{"formula": "alpha-quartz silicon dioxide", "case": "scandium incorporated on the silicon sublattice, charge 0, spin 1/2, about C1 symmetry, nucleus: O with 1 Si at 1.59 Å and 1 Sc at 1.91 Å, 2.94 Å from the atom with the most spin", "xc": "r2SCAN on HSE06 geometries", "remark": "HSE06, which gave the structure, may spread the hole too far; in a test radical the isotropic part was over 25% off the all-electron value", "¹⁷O A_iso [MHz]": -18.5, "¹⁷O anisotropic HFCC A_aniso (A∥ = A_iso + 2A_aniso) [MHz]": -19.9}
{"formula": "Si0.5Ge0.5(100)-(2×1), with one H on each dimer atom, after adsorbing 2.4 HCl per nm²", "case": "removal of one surface atom as GeH2(g), cell area 1.23 nm²", "xc": "r2SCAN+rVV10", "remark": "not checked against measurements; a rebuilt layer, which a real surface needn't reach; an upper bound; one random arrangement of the alloy", "energy required for removal at the least strongly held site found, any ligands being taken from the surface [eV]": 3.06}